DFT results

Task: estimate the r2SCAN+U result for In2MnZnCu2O6 (space group Pc, No. 7).
Answer: net magnetic moment μ 0.00 μB per atom

Task: estimate the r²SCAN result for WFe5P3 (space group Amm2).
Answer: highest magnetic moment on any atom 2.90 μB, μ0M 1.31 T, absolute value of the spin polarization at EF 46 % and FM stabilisation energy against the most favourable competing order 24.6 meV per magnetic atom

Task: estimate the r2SCAN+rVV10 result for NiCF6 (space group P21, No. 4) (spin-paired calculation).
Answer: ρ 3.60 g/cm³, E_coh per atom 3.84 eV atom⁻¹ and total DOS at the Fermi energy 0.452 per eV per atom

Q: What does r²SCAN give for RuSc6Te2 (space group P-62m, No. 189)?
A: The net magnetic moment μ is 0.00 μB per atom.

Q: What does r²SCAN give for AuInTe2 (space group I-42m)?
A: The modulus of elasticity in shear is 8 GPa and the Young modulus is 21 GPa.

Q: What does r²SCAN give for Co2Nb2BaAs4 (space group Amm2, No. 38)?
A: The ρ is 6.60 g/cm³, the energy relative to competing phases is 113 meV atom⁻¹, the E_coh per atom is 4.57 eV atom⁻¹ and the total DOS at the Fermi energy is 0.52 per eV per atom.

Q: What does r²SCAN give for Fe2SBr2 (space group Fmm2)?
A: The volume per atom is 21.7 Å³/atom.

Task: estimate the r²SCAN result for In2TaO5 (space group C2/c).
Answer: volume per atom 13.7 Å³/atom

Q: What does r2SCAN+rVV10 give for the (112) surface of AgCu2SbS4 (space group I-42m)?
A: The specific surface energy is 0.49 J m-2.

Q: What does r2SCAN+U give for the (201) surface of FeAlRh2O6 (space group Pmma) (remark: may be polar)?
A: The specific surface energy is 1.89 J m-2.

Task: estimate the r2SCAN+rVV10 result for Hg2Te (space group P6/mmm, No. 191).
Answer: ΔEf 0.14 eV atom⁻¹

Q: What does r²SCAN give for FeRe (space group P4/nmm, No. 129)?
A: The magnetisation μ_0M computed with the r²SCAN functional is 1.21 T, the self-consistent r2SCAN anisotropy field is 13.7 T, the self-consistent r2SCAN energy-product limit is 291 kJ/m³ and the self-consistent r2SCAN magnetic hardness parameter is 2.38.

Q: What does r²SCAN give for PdNiCo2 (space group P4/mmm, No. 123)?
A: The highest magnetic moment on any atom is 2.10 μB, the μ0M is 1.23 T, the absolute value of the spin polarization at EF is 55 % and the FM stabilisation energy against the most favourable competing order is 125.8 meV per magnetic atom.

Q: What does r²SCAN give for the (210) facet of TlPd (space group P213, No. 198)?
A: The specific surface energy is 0.71 J m-2.

Q: What does HSE give for TiMgO2 (space group P63/mmc, No. 194)?
A: The net magnetic moment μ is 0.00 μB per atom.

Task: estimate the r2SCAN+U result for WO4B (space group Cmm2, No. 35).
Answer: volume per atom 12.5 Å³/atom